compound & symmetry & system & theory & remark & result \\
\hline
Cs2Rb2OI2 & I4/mmm, tetragonal & - & PBEsol & - & electron effective mass m* 0.33 m₀ \\
SrCaNH & R3m & - & r2SCAN-L & doubtful & directional harmonic mean hole mass ⟨1/mh*⟩⁻¹ 3.538 m₀ \\
Mg3GeN3 & R-3 & - & PET-MAD-S 1.6 (machine-learned potential) & - & heat of formation -0.70 eV atom⁻¹ \\
Tl2CdF4 & I4/mmm & on the lattice of Tl2ZnF4 & HSEsol & - & computed E_gap 4.30 eV \\